{"compound": "gaseous SO2Cl2", "system": "name: sulfuryl chloride", "method": "binary-encounter-Bethe (BEB) theory on G0W0 levels//ωB97X-D3(BJ)", "remark": "not checked against measurements", "electron energy at the ionization cross section maximum [eV]": 84}
{"compound": "gaseous MgCp(OtBu)", "system": "name: (tert-butoxo)(cyclopentadienyl)magnesium", "method": "binary-encounter-Bethe (BEB) theory on G0W0 levels//ωB97X-D3(BJ)", "remark": "not checked against measurements", "electron energy at the ionization cross section maximum [eV]": 72}
{"compound": "gaseous AlMe2(StBu)", "system": "name: (tert-butanethiolato)dimethylaluminium", "method": "binary-encounter-Bethe (BEB) theory on G0W0 levels//ωB97X-D3(BJ)", "remark": "not checked against measurements", "electron energy at the ionization cross section maximum [eV]": 67}
{"compound": "gaseous ZnMe(NSi2H6)", "system": "name: (disilylamido)(methyl)zinc", "method": "binary-encounter-Bethe (BEB) theory on G0W0 levels//ωB97X-D3(BJ)", "remark": "not checked against measurements", "electron energy at the ionization cross section maximum [eV]": 72}
{"compound": "gaseous CClI3", "system": "name: chlorotriiodomethane", "method": "binary-encounter-Bethe (BEB) theory on G0W0 levels//ωB97X-D3(BJ)", "remark": "not checked against measurements", "electron energy at the ionization cross section maximum [eV]": 57}
{"compound": "gaseous InF(OH)", "system": "name: fluoro(hydroxo)indium", "method": "binary-encounter-Bethe (BEB) theory on G0W0 levels//ωB97X-D3(BJ)", "remark": "not checked against measurements", "electron energy at the ionization cross section maximum [eV]": 98}
{"compound": "gaseous TeMe(CF3)", "system": "name: methyl(trifluoromethyl)tellurium", "method": "binary-encounter-Bethe (BEB) theory on G0W0 levels//ωB97X-D3(BJ)", "remark": "not checked against measurements", "electron energy at the ionization cross section maximum [eV]": 82}
{"compound": "gaseous Pb(OH)", "system": "name: hydroxolead", "method": "binary-encounter-Bethe (BEB) theory on G0W0 levels//ωB97X-D3(BJ)", "remark": "not checked against measurements; too low, as an outer core shell is left out", "electron energy at the ionization cross section maximum [eV]": 59}
{"compound": "gaseous Ga(OEt)2", "system": "name: diethoxogallium", "method": "binary-encounter-Bethe (BEB) theory on G0W0 levels//ωB97X-D3(BJ)", "remark": "not checked against measurements", "electron energy at the ionization cross section maximum [eV]": 80}
{"compound": "gaseous toluene", "method": "binary-encounter-Bethe (BEB) theory on G0W0 levels//ωB97X-D3(BJ)", "remark": "not checked against measurements", "electron energy at the ionization cross section maximum [eV]": 72}
{"compound": "gaseous GaMe3(py)", "system": "name: trimethyl(pyridine)gallium", "method": "binary-encounter-Bethe (BEB) theory on G0W0 levels//ωB97X-D3(BJ)", "remark": "not checked against measurements", "electron energy at the ionization cross section maximum [eV]": 73}
{"compound": "gaseous BF3(NH3)", "system": "name: amminetrifluoroboron", "method": "binary-encounter-Bethe (BEB) theory on G0W0 levels//ωB97X-D3(BJ)", "remark": "not checked against measurements", "electron energy at the ionization cross section maximum [eV]": 106}
{"compound": "gaseous SiCl3I", "system": "name: trichloroiodosilane", "method": "binary-encounter-Bethe (BEB) theory on G0W0 levels//ωB97X-D3(BJ)", "remark": "not checked against measurements", "electron energy at the ionization cross section maximum [eV]": 64}
{"compound": "gaseous Br2", "system": "name: bromine", "method": "binary-encounter-Bethe (BEB) theory on G0W0 levels//ωB97X-D3(BJ)", "remark": "not checked against measurements", "electron energy at the ionization cross section maximum [eV]": 61}